Simulation summary

Within DFT (r2SCAN), CaLaC (C2/m) is found to have a volume of 31.4 Å³ per atom.